{"formula": "single Xe atom on pristine freestanding graphene", "case": "translocation transition state", "xc": "HSE06-D3(BJ) on r²SCAN+rVV10 geometries", "remark": "bonds of the sheet break open; the spin state depends on the k-mesh", "net magnetic moment [μ_B]": 2}
{"formula": "gas-phase dissociative electron attachment e⁻ + SiMe2(OEt)2 → SiMe(OEt)2⁻ + CH3", "xc": "r²SCAN-D4//ωB97X-D3(BJ)", "remark": "not checked against measurements", "thermodynamic threshold (T = 0 K) [eV]": 2.75}
{"formula": "AlCl on W(110)", "case": "simulation cell of 1.14 nm² in the surface plane", "xc": "r²SCAN+rVV10//rev-vdW-DF2", "remark": "not checked against measurements", "ΔE_ads per adsorbate (mean, 0.9 nm^-2, negative = exothermic) [eV]": -3.39, "ΔE_ads per adsorbate (mean, 7.0 nm^-2, negative = exothermic) [eV]": -3.63, "ΔE_ads per adsorbate (mean, 8.8 nm^-2, negative = exothermic) [eV]": -3.64, "ΔE_ads per adsorbate (mean, 10.5 nm^-2, negative = exothermic) [eV]": -3.58, "ΔE_ads per adsorbate (mean, 12.3 nm^-2, negative = exothermic) [eV]": -3.14}
{"formula": "rutile TiO2 codoped with 1 Al_Ti and 1 F_O per 8 f.u.", "case": "single-domain epitaxial (001) film at 0 K, biaxial strain of +2%, fixed cell, most stable of the arrangements tested, Cm phase, ideal rutile frame with a ≤ b", "xc": "r²SCAN+rVV10 with PBEsol's Born charges and ε∞", "remark": "this method missed its lab check; the cell is polar, so this may be a frozen ferroelectric's response; undoped rutile TiO2 comes out much too soft", "average static dielectric constant": 110, "total (electronic + ionic) out-of-plane dielectric constant": 148, "static κ along the a axis": 90.3, "static dielectric constant along b": 90.3, "static k value in the c direction": 148}